Computed values

crystal	symmetry	system	functional	energy relative to the unstrained cell [meV/atom]	mean in-plane stress, positive in tension [GPa]
Cu3AsTe4	Pmn2_1	+1.5% biaxial strain in the (001) plane	PET-OMat-S (machine-learned potential)	3.290	1.308